hybrid DFT (HSE06) gives an O vacancy near the (11-20)-oriented 4H-SiC/SiO<sub>2</sub> interface (within a-SiO<sub>2</sub>, 4.9 Å beyond interface 1, first shell of 2 Si) (remark: one site in one model; a metastable level; not converged with the cell's size; this method missed its lab check; includes rebonding) a fixed-geometry +1 → +2 level above the valence-band edge of 4H-SiC of 0.01 eV, a relaxation energy after the vertical transition from charge +1 to +2 of 2.28 eV and a mass-weighted atomic displacement on charge capture or emission, ΔQ (+2/+1) of 18.0 amu^½ Å.